Calculated properties

| Formula | Space group | Case | Method | Remark | Result |
|---|---|---|---|---|---|
| Zn₃PBrI₂ | Pm | neutral V_I (3-fold site), 28-atom cell | DFT (LDA) | - | total magnetic moment per cell 0.996 μB; max. atomic spin moment m_s 0.116 μB |
| (001)-oriented HfS₂ surface | Fd3̄m | 10.2 Å film | DFT (r2SCAN) | - | calculated minimum direct band gap 1.141 eV |
| (010)-oriented CaP₄ surface | P2₁/c | 7.7 Å film | hybrid DFT (HSE06) | - | ionization potential 4.74 eV |
| SrGd2O4 | Fd-3m | Y substituting for Sr, 1 in 4 | DFT (r2SCAN) | doubtful | total magnetic moment per cell 56.89 μB; max. atomic spin moment m_s 6.789 μB |
| BeCdGe2As4 | I-4 | Ga substituting for Ge (site 1 of 2), 1 in 10 | hybrid DFT (HSE06) | - | calculated width of the largest electronic gap close to E_F 1.048 eV; calculated HOMO-LUMO energy gap ΔE_HL 0.000 eV |
| FeTaNbS₆ | P1 | - | BEEF-vdW | - | volume 19.8 Å³ per atom |
| V3C | Cmcm | - | DFT (r2SCAN) | - | E_f -0.43 eV per atom |
| Hf₄NbMoN₆ | Amm2 | - | DFT (PBEsol) | - | volume 11.0 Å³ per atom |
| AuSbS2 | P-1 | (010) surface, 11.6 Å film | DFT (r2SCAN) | - | average nearest-neighbor distance 2.327 angstrom; slab thickness between the outermost nuclei 9.864 angstrom; minimum atomic pair distance r_min 2.298 angstrom |
| TiRhZn | P-3m1 | - | DFT (PBEsol) | - | single-crystal elastic constant C33 296.3 GPa; single-crystal elastic constant C44 29.47 GPa; Poisson's ratio (Voigt–Reuss–Hill average) 0.378; polycrystalline longitudinal sound velocity 5.306 km/s; transverse elastic wave velocity in the polycrystal 2.352 km/s; θ_D from elastic constants 326.6 K |
| (100)-oriented BeAg₂SnS₄ surface | I4̄ | 5.6 Å film | HISS | - | calculated minimum direct band gap 3.272 eV |
| LiAg₃I₄ | I4̄2m | neutral V_Ag (site 1 of 2), 32-atom cell, from the pure elements | DFT (r2SCAN) | - | formation energy E_f 0.99 eV |
| YScNb₂O₈ | I4̄ | - | SevenNet-l3i5 (machine-learned potential) | - | E_f -3.01 eV per atom |
| L21 ErCu₂In | - | - | hybrid DFT (HSE06) | - | D(E) averaged from about 0.2 eV below to about 0.2 eV above E_F 0.262 states/eV per atom; spin polarisation near the Fermi level -4.53 %; max. atomic spin moment m_s 3.029 μB |
| ordered Hf₀.₅Ti₀.₅VO₄ | Imm2 | neutral v_O (site 4 of 4), 36-atom cell | DFT (r2SCAN) | - | average outward breathing displacement of the defect's nearest neighbours 0.254 angstrom; largest host-atom relaxation distance 0.341 angstrom |
| TlCdCrCl6 | P312 | neutral Cl interstitial, 27-atom cell | r2SCAN+rVV10 | - | calculated width of the largest electronic gap close to E_F 2.049 eV; calculated HOMO-LUMO energy gap ΔE_HL 0.176 eV |
| V₃Sn | P4/mmm | Pb_Sn, 1 in 8 | PET-MAD-S 1.6 (machine-learned potential) | - | energy of substitution 1.24 eV |
| wurtzite CdTe | P6₃mc | Sn_Te, 1 in 18 | hybrid DFT (HSE06) | - | energy of substitution 3.15 eV |
| (110)-oriented Ti₃TaCoAl₅ surface | P4mm | 5.9 Å film | DFT (r2SCAN) | doubtful: the cells may be in different spin or electronic states, so their differences needn't come from the stated change | D(E) averaged from about 0.2 eV below to about 0.2 eV above E_F 0.869 states/eV per atom |
| (110)-oriented Tl₂Pb₂Se₃ surface | C2/m | 4.1 Å film | GAM | - | CBM depth below vacuum 3.28 eV |
| Mg₄La₂AuAg | Amm2 | Al_Mg (next to 2 Ag, 1 Au, 5 La and 4 Mg), 1 in 16 | r2SCAN+SOC | - | D(E) averaged from about 0.4 eV below to about 0.4 eV above E_F 0.589 states/eV per atom |
| (101)-oriented CuAl₅ surface | P4/mmm | 10.9 Å film | DFT (PBEsol) | - | γ_surf 1.19 J m⁻² |
| ScAgSe2 | P212121 | (010) surface, 9.8 Å film | r2SCAN+SOC | - | γ_surf 0.53 J m⁻² |
| Cd₃AlGa₂Bi₃Te₃ | Cm | - | AM05 | doubtful: it includes the strain energy of another functional's geometry | E_mix (ref. CdAlBiTe and CdGaBiTe, both R3m) 1.113 meV per atom |
| VCo₅Zn₂ | I4/mmm | neutral v_Zn, 32-atom cell | DFT (PBEsol) | doubtful | total magnetic moment per cell 0.937 μB |
| ordered LuTe₀.₅Se₀.₂₅S₀.₂₅ | P2/m | - | SOGGA | - | volume 22.9 Å³ per atom |
| CdZn2SSe2 | I-4m2 | (100) surface, 10.0 Å film | DFT (r2SCAN) | - | CBM depth below vacuum 3.89 eV |
| ordered LaAgSi₀.₅Sn₀.₅ | P3m1 | - | DFT (PBEsol) | - | bulk modulus B 75 GPa |
| (001)-oriented lacunar spinel V₄GeSe₈ surface | - | 5.0 Å film | DFT (r2SCAN) | - | D(E) averaged from about 0.2 eV below to about 0.2 eV above E_F 0.315 states/eV per atom; spin polarisation near the Fermi level 69.97 % |
| La₃MnGaSe₇ | P6₃ | neutral V_Se (site 2 of 3), 24-atom cell | HSE03 | not the ground state | calculated width of the largest electronic gap close to E_F 1.922 eV; calculated HOMO-LUMO energy gap ΔE_HL 1.922 eV; total magnetic moment per cell 10 μB; max. atomic spin moment m_s 4.519 μB |
| ThAsS | P4/nmm | (101) surface, 3.6 Å film | DFT (PBEsol) | - | D(E) averaged from about 0.2 eV below to about 0.2 eV above E_F 0.904 states/eV per atom |
| SbSeO | - | Pb substituting for Sb in a sheet, 1 in 10 | DFT (r2SCAN) | doubtful: it includes the strain energy of another functional's geometry | energy of substitution -0.07 eV |